Within r2SCAN, tetragonal ErClF2 (No. 136) (remark: 4f moments left out) is found to have a net magnetization of 0.0 Bohr magnetons per atom.
LuAu2In (Fm-3m) was studied in r2SCAN, where its net magnetization equals 0.0 Bohr magnetons per atom.
Within r2SCAN, tetragonal CeGd2O4Cl (No. 119) (remark: the magnetic order is undecided) is found to have a net magnetization of 0.0 Bohr magnetons per atom.
Within r2SCAN+rVV10, rhombohedral KAgCl3 (No. 167) is found to have a net magnetization of 0.0 Bohr magnetons per atom.
triclinic CaCeBi2O6 (No. 2) was studied in r2SCAN, where its net magnetization equals 0.0 Bohr magnetons per atom.
rhombohedral barium carbonate (No. 167) was studied in r2SCAN, where its net magnetization equals 0.0 Bohr magnetons per atom.
tetragonal Ca3Pd13Sb2 (No. 123) was studied in r2SCAN, where its net magnetization equals 0.0 Bohr magnetons per atom.
Within r2SCAN+D4, orthorhombic YBiO2Cl2 (No. 74) is found to have a net magnetization of 0.0 Bohr magnetons per atom.
RaWOS3 (P1) was studied in r2SCAN+rVV10, where its net magnetization equals 0.0 Bohr magnetons per atom.
hexagonal Pt2ZnSi (No. 194) was studied in r2SCAN, where its net magnetization equals 0.0 Bohr magnetons per atom.
Within PBE, tetragonal CsCaAl4Ge4 (No. 123) is found to have a net magnetization of 0.0 Bohr magnetons per atom.
triclinic Th4H3(NH2)N4 (No. 1) was studied in r2SCAN+rVV10, where its net magnetization equals 0.0 Bohr magnetons per atom.
Within r2SCAN, K2Li6Pd (R-3m) is found to have a net magnetization of 0.0 Bohr magnetons per atom.
ZrSiTe (Cmcm) was studied in PBE, where its net magnetization equals 0.0 Bohr magnetons per atom.
Within LDA, monoclinic InRh5V6O24 (No. 12) is found to have a net magnetization of 0.0 Bohr magnetons per atom.
Within optB86b-vdW, orthorhombic aluminum antimonate (No. 65) is found to have a net magnetization of 0.0 Bohr magnetons per atom.
Ca2PdTl (Fm-3m) was studied in r2SCAN, where its net magnetization equals 0.0 Bohr magnetons per atom.
Within r2SCAN+rVV10, defect chalcopyrite zinc aluminum selenide is found to have a net magnetization of 0.0 Bohr magnetons per atom.
Within r2SCAN+rVV10, cubic Th3SnB (No. 221) is found to have a net magnetization of 0.0 Bohr magnetons per atom.
tetragonal KLiNb2O6 (No. 99) was studied in HSE06+D3, where its net magnetization equals 0.0 Bohr magnetons per atom.
Within PBE, Pt2Hg (Fd-3m) is found to have a net magnetization of 0.0 Bohr magnetons per atom.
tetragonal HfTiGe2S2 (No. 129) was studied in r2SCAN, where its net magnetization equals 0.0 Bohr magnetons per atom.
orthorhombic GaTi2VO8 (No. 63) was studied in r2SCAN+rVV10, where its net magnetization equals 0.0 Bohr magnetons per atom.
Within r2SCAN, monoclinic zirconium(IV) nitride (No. 13) is found to have a net magnetization of 0.0 Bohr magnetons per atom.